DFT results

Task: estimate the HSE06@PBE result for a sheet of GaInSeTe (180°-twisted bilayer with Se in the hollow position) (remark: doubtful).
Answer: valence band maximum below the vacuum level 5.08 eV

Q: What does r²SCAN give for AgAl (Pmma, orthorhombic) (3/3 SL)?
A: The D_calc is 6.800 g/cm³, the average nearest-neighbour interatomic distance is 2.715 angstrom, the lattice parameter along the a axis is 9.385 angstrom, the b is 8.306 angstrom, the length of lattice vector c is 5.070 angstrom and the average bond length from Ag to its 12 closest atoms is 2.877 angstrom.

Task: estimate the DFT-LDA result for Al2AsP (R3m) (1 + 1 superlattice).
Answer: m_h* (harmonic average over directions) 0.278 m₀, VRH shear modulus G 43.73 GPa, Young's modulus E in the Hill approximation 110.9 GPa, ν_VRH 0.268, theoretical Vickers hardness (H_v, empirical model) 6.604 GPa and speed of sound (longitudinal, polycrystalline) 6.672 km s⁻¹

Task: estimate the HSE result for a sheet of GaSe (gallium selenide) (bilayer, 180° twist, Se on top of Ga).
Answer: theoretical bandgap energy 2.51 eV

Q: What does r²SCAN give for CsLuSeS (P2/m) (1 + 1 superlattice)?
A: The D_calc is 5.854 g/cm³, the average nearest-neighbour interatomic distance is 2.949 angstrom, the lattice parameter along the a axis is 7.074 angstrom, the b is 4.087 angstrom, the length of lattice vector c is 8.555 angstrom and the β (conventional cell) is 106.1 degrees.

Task: estimate the GGA-PBEsol result for Pt2SrBaAs2 (P-3m1, trigonal).
Answer: lattice parameter along the a axis 4.270 angstrom, length of lattice vector c 9.246 angstrom, D_calc 8.700 g/cm³, average nearest-neighbour interatomic distance 2.765 angstrom and average bond length from As to its 3 closest atoms 2.466 angstrom

Q: What does PET-OMAD-S (machine-learned potential) give for SnCsP (P6_3mc, hexagonal)?
A: The bulk elastic modulus is 31 GPa.

Q: What does HSE06@PBE give for Sn2GeSiO8 (Pm, monoclinic)?
A: The theoretical bandgap energy is 3.39 eV.

Task: estimate the PET-MAD-S 1.6 (machine-learned potential) result for Ti2ZrHfSi2Ge2 (Pm, monoclinic) (1/1 SL).
Answer: cell volume per atom 16.7 Å³/atom

Task: estimate the PET-MAD-S 1.6 (machine-learned potential) result for ZrHfCN (P-6m2, hexagonal) (4/4 SL).
Answer: cell volume per atom 12.3 Å³/atom

Task: estimate the r²SCAN result for a sheet of InTe (indium monotelluride) (bilayer, parallel stacking, Te over Te).
Answer: theoretical direct gap E_g,dir 1.705 eV

Task: estimate the r2SCAN+D4 result for GaAlIn2Sb4 (R3m, rhombohedral) (1/1 SL) (remark: doubtful: it includes the strain energy of another functional's geometry).
Answer: formation energy -0.19 eV/atom

Q: What does SevenNet-0 (machine-learned potential) give for AlMgIr2Y2 (Pmma, orthorhombic) (1/1 SL)?
A: The formation energy is -0.73 eV/atom.

Task: estimate the PBE+D3(BJ) result for a sheet of ZrS2 (two layers, parallel, S over Zr).
Answer: lattice parameter along the a axis 3.644 angstrom, average nearest-neighbour interatomic distance 2.560 angstrom, vertical height h between the lowest and highest atoms 8.813 angstrom and centre-to-centre interlayer spacing 5.894 angstrom

Q: What does GGA-PBE give for WGe2 (tungsten digermanide) (I4/mmm, tetragonal)?
A: The bulk elastic modulus is 172 GPa.

Task: estimate the r²SCAN result for a sheet of Bi2SeTe2 (bilayer, 180° twist, Te on top of Te).
Answer: valence band maximum below the vacuum level 5.37 eV